Computed values

formula & space group & theory & shear modulus [GPa] & Young's modulus [GPa] \\
\hline
InZr₃N₂ & P6₃/mmc & DFT (r2SCAN) & 103 & 257 \\
CaNi₂P₂ & I4/mmm & DFT (r2SCAN) & 82 & 201 \\
CaAgSi₂ & Cmcm & DFT (r2SCAN) & 48 & 119 \\
Hf₅O₂ & C2/c & DFT (r2SCAN) & 96 & 242 \\